First-principles data

Crystal  Space group  System  Functional  Remark  Result
Ti2CrAg (110) surface  P4/mmm  8.5 Å film  PET-OMat-S (machine-learned potential)  -  surface energy σ 1.82 J m⁻²
HfTa4C5  I4/m  S at the C position (SC) (next to 2 Hf and 4 Ta), 1 in 15  DFT-r2SCAN  -  unit-cell edge length a 7.171 Å; unit-cell edge length c 4.538 Å; ⟨dNN⟩ (dopant site, 6-fold coordination) 2.454 Å; per-atom volume change ΔV/V0 2.941 %
W2MoCo3 (110) surface  Pmm2  8.5 Å film  DFT-r2SCAN  -  calculated band gap 0.00 eV
SrPdNiGa5 (010) surface  Imm2  10.7 Å film  HSE12s  doubtful: it includes the strain energy of another functional's geometry  surface energy σ 1.13 J m⁻²
Sr2ZnSb2  Ibam  -  DFT-r2SCAN  -  unit-cell edge length a 6.927 Å; cell length b 13.61 Å; unit-cell edge length c 6.783 Å
rhombohedral Ni3Se2 (10-10) surface  R32  8.6 Å film  DFT-r2SCAN  -  mean nearest-neighbour (NN) spacing 2.272 Å; separation of the film's two opposite outermost atomic planes 7.656 Å; min. internuclear distance 2.194 Å
CePdSb2  P4/nmm  neutral Sb vacancy defect (VSb) (4-fold site), 32-atom cell  DFT-r2SCAN  doubtful: the average over energy may be far from the value at the Fermi level itself, and can even change the other way  average DOS within approximately ±0.4 eV of the Fermi level 1.828 states/eV per atom
Cs2PoI6 (111) surface  Fm-3m  20.3 Å film  DFT-PBEsol  -  electron affinity (EA) 4.27 eV
MgFe4Sn6 (001) surface  I-42m  9.5 Å film  DFT-HSE06  -  average DOS within approximately ±0.2 eV of the Fermi level 0.238 states/eV per atom; maximum atom-resolved spin moment 3.037 μB
Nb2Pt2S6TeSe  Cm  -  r2SCAN+rVV10  doubtful: it includes the strain energy of another functional's geometry  E_f -0.70 eV/atom
Ga2Al2NP3 (010) surface  Cm  3.7 Å film  DFT-r2SCAN  -  calculated minimum direct energy gap 2.824 eV
ordered Sn0.5Ge0.5S0.5Te0.5  Pm  two-dimensional (2D) nanosheet, 2 layers  DFT (LDA)  doubtful  ionization potential 5.08 eV